Calculated properties

crystal	system	theory	remark	ΔEB(Si 2p) relative to the same atom in the defect-free system [eV]
SiO2 on (11-20)-oriented SiC (4H polytype)	Si atom (bonded to 1 O at 1.82 Å and 3 C at 1.85 to 1.86 Å; 1.9 Å from the defect's centre; 2.3 Å into the 4H-SiC from the interface) at a C vacancy (charge 0; 2.2 Å into the 4H-SiC from the interface) in a stack	HSE06 ΔSCF	atoms' shifts narrowly missed their lab check; one small model of the interface; atoms move off their sites; the frozen core made Si's shifts 12% too large in test molecules	1.10